Calculated properties

CdCl2-type nickelous iodide, ultrathin sheet, 1L
functional: PBE+D3(BJ)
remark: not the ground state
net spin moment: 0.7 μ_B/atom

NiAs-type CrTe (P63/mmc)
functional: GGA-PBEsol
net spin moment: 2.0 μ_B/atom
measured: saturation moment per atom = 1.25 μB (0 K)

(010)-oriented TaTiO4 surface (Cmmm, orthorhombic), film 6.8 angstroms in thickness
functional: GGA-PBE
net spin moment: 0.2 μ_B/atom

K2ReI6 (Fm-3m)
functional: AM05
net spin moment: 0.3 μ_B/atom

Fe2Co2PtNi (P4/mmm)
functional: GGA-PBE
net spin moment: 1.7 μ_B/atom

manganese monoarsenide (Pnma, orthorhombic)
functional: LDA
net spin moment: 0.9 μ_B/atom
measured: MnAs (phase not stated): saturation moment per atom = 1.7 μB (saturation moment at 0 K)

PtNi3, (111)-cut slab, around 8 angstroms thick, outermost platinum swapped out for manganese
functional: GGA-PBEsol
net spin moment: 1.0 μ_B/atom

VMnCrAlO6 (R3, rhombohedral)
functional: PBE+U
net spin moment: 0.9 μ_B/atom

CoCuAl (F-43m), (110) surface, 9.7 Å film
functional: GGA-PBEsol
remark: doubtful: the run may have ended in a false, metastable or unconverged electronic or spin state
net spin moment: 0.1 μ_B/atom

(010)-oriented CoPd2Ni3 surface (Amm2, orthorhombic), film 3.7 angstroms in thickness
functional: WC
net spin moment: 0.8 μ_B/atom

CoFe, (110)-cut slab, film thickness ~8 Å
functional: r²SCAN
net spin moment: 2.4 μ_B/atom

Fe2CoRh (Fm-3m)
functional: r²SCAN
net spin moment: 2.3 μ_B/atom

(001)-oriented Mo2Fe surface (Fmmm, orthorhombic), film 19.3 angstroms in thickness
functional: vdW-DF2
net spin moment: 0.7 μ_B/atom

hcp Co (P63/mmc), (0001) surface, 11.9 Å film
functional: LDA
net spin moment: 1.6 μ_B/atom

MnFeGe2 (P21, monoclinic)
functional: GGA-PBE
net spin moment: 0.8 μ_B/atom

BaNbMnAs2 (I-4m2), (100) surface, 4.0 Å film
functional: GGA-PBEsol
net spin moment: 0.4 μ_B/atom

(001)-oriented Fe2Pt3Ni surface (P2/m, monoclinic), film 19.8 angstroms in thickness
functional: RPBE
net spin moment: 1.3 μ_B/atom

L10-ordered MnGa
functional: GGA-PBEsol
net spin moment: 1.3 μ_B/atom

HfCoSi (F-43m), (110) surface, 10.2 Å film
functional: r2SCAN+rVV10
net spin moment: 0.0 μ_B/atom

(110)-oriented iron monoaluminide surface (Pm-3m, cubic), film 8.1 angstroms in thickness
functional: GGA-PBE
net spin moment: 0.7 μ_B/atom

Sr2CuO4, (001)-cut slab, roughly 12 angstroms thick, using the ordered phase's crystallographic axes, outermost strontium atoms replaced by calcium
functional: GGA-PBEsol
net spin moment: 0.0 μ_B/atom

(100)-oriented Fe2Ni3 surface (C2/m, monoclinic), film 10.7 angstroms in thickness
functional: LDA
net spin moment: 1.5 μ_B/atom

RhCo (R-3m), (11-20) surface, 5.2 Å film
functional: GGA-PBEsol
net spin moment: 1.4 μ_B/atom

MnFeAlGaF10 (Cm, monoclinic)
functional: r2SCAN+rVV10
net spin moment: 0.6 μ_B/atom

CoPd, (100)-cut slab, film thickness ~8 Å, {110}-oriented with respect to the parent cubic axes
functional: GGA-PBEsol
net spin moment: 1.1 μ_B/atom

NiFe (C2/m, monoclinic)
functional: GGA-PBE
net spin moment: 1.6 μ_B/atom
measured: Fe0.5Ni0.5 (alloy, Fm-3m): saturation moment per atom = 1.56 μB (single crystal, 300 K, disordered, volume magnetization)

HfTiZrNbO8 (P2, monoclinic)
functional: r²SCAN
net spin moment: 0.1 μ_B/atom

chromic chloride, ultrathin sheet
functional: PBE+rVV10L+U
net spin moment: 0.8 μ_B/atom

lanthanum iron oxide (Pm-3m, cubic)
functional: LDA
net spin moment: 0.5 μ_B/atom
measured: LaFeO3 (orthorhombic perovskite, Pnma): saturation moment per atom = 0.0088 μB (single crystal, in a saturating field, weak ferromagnetic moment of canted antiferromagnet, bulk)

BaCo2As2 (I4/mmm, tetragonal)
functional: GGA-PBEsol
net spin moment: 0.0 μ_B/atom

Fe2CoNi (P4/mmm, tetragonal)
functional: LDA
net spin moment: 1.9 μ_B/atom

Cr2TiS4 (C2/m)
functional: GGA-PBEsol
net spin moment: 0.8 μ_B/atom